lithium nitride hydride in I41/a, (001) slab, 7.4 Å film; r2SCAN meta-GGA; CBM depth below vacuum 1.21 eV
aluminum nitride, thin film exposing the (001) face, about 8 Å thick, with Ga for the outermost Al; rSCAN; CBM depth below vacuum 3.15 eV